{"formula": "P on an Al site at the Al-terminated θ-CuAl₂(001)/N-terminated WC-type TaN(0001) coincidence interface", "case": "area per solute 1.08 nm², supercell with 3:15 surface cells, rotation angle 15°, in-plane strains in TaN of 0.1% and -3.7%", "xc": "PBEsol", "remark": "not checked against measurements; an idealized interface, with no sites tried inside the TaN", "segregation energy from a substitutional site in bulk CuAl2 (negative if bound) (most stable site) [eV]": -0.62}
{"formula": "Si substituting for Al at the coincidence interface of Al-terminated θ-CuAl2(001) with Ti(0001)", "case": "most open Al site substituted, 1 solute/1.08 nm², supercell of 3:15 surface cells, relative rotation 15°, strain in Ti 0.1% and -3.6%", "xc": "r²SCAN", "remark": "not checked against measurements; an idealized interface, with no sites tried inside the Ti; the partner has distorted; may depend strongly on the coverage; the host has moments that may be an artifact; the interface was relaxed in a higher electronic state; the solute relaxes over 1 Å off that site", "segregation energy from a substitutional site in bulk CuAl2 (negative if bound) [eV]": -0.60}